Computed values

SnWMoS₆, neutral S monovacancy (next to 1 Mo and 2 Sn) in a sheet, 27-atom cell by HSE06 hybrid DFT (remark: doubtful) -> E_vac − EF 5.3 eV
tetragonal ScNb₂Al (P4/mmm), Zr at the Sc position, 1 in 8 by r2SCAN meta-GGA -> substitution energy -0.1 eV
tetragonal BaCaRh₂Ge₂ (P4mm), neutral Ge on the Rh site, 24-atom cell by r2SCAN meta-GGA -> average outward relaxation of the first-neighbor shell around the defect 0.137 Å, largest displacement of a host atom 0.176 Å
Cu3AsS2Se2 (Fmm2), Sb substituting for As, 1 in 4 by HSE06 hybrid DFT -> substitution energy -0.2 eV
Ruddlesden-Popper Rb₃Cd₂Cl₇, (001)-oriented surface, 13.1 Å film by DFT-LDA -> ionisation energy 6.1 eV
tetragonal RbGdTe₄ (P4/nbm) by PBEsol+SOC -> calculated electronic band gap 0.0 eV
rhombohedral Ca₂AgO₆At (R3), Cl at the At position, 1 in 4 by r2SCAN meta-GGA -> cell parameter a 5.720 Å, c 14.51 Å, average bond length at the dopant site (6 nearest neighbors) 1.721 Å, per-atom volume change ΔV/V0 -4.384 %
W4Mo3 (R3m) by EAM (force field) -> lowest zone-center optical phonon frequency (negative if imaginary) 137.6 cm-1